According to r2SCAN meta-GGA, Co at the Σ7 (21-30)[0001] symmetric tilt grain boundary in hcp Ru (substituting for Ru, 1.64 solute atoms per nm²) (remark: the functionals differ on the solute's moment) has a magnetic moment of the Co solute of 1.69 μB.